Y3Sb2S (P-3m1), Ge_Sb, substituted fraction x = 1/8; HSE06; DOS near E_F (about ±0.4 eV): 0.216 states/eV per atom
Ag2HgSiSeTe3 (Cm); HSE06; ΔE_f: -0.24 eV per atom